Simulation summary

gas-phase ligand exchange SnCl2 + Al(N(CH3)2)3 → Sn(N(CH3)2)Cl + Al(N(CH3)2)2Cl by ωB97X-D3(BJ) => bond length r(Sn–Cl) (reactant 1, reacting bond) 2.35 Å, Mayer bond index for the Sn-Cl bond that reacts in the first reactant 1.01, Hirshfeld partial charge on the Sn atom of the first reactant 0.49 e, internuclear distance of the reacting Al–N bond in the second reactant 1.78 Å, MBO of the reacting Al–N bond in reactant 2 1.11, Hirshfeld (stockholder) charge of aluminum in the second reactant 0.58 e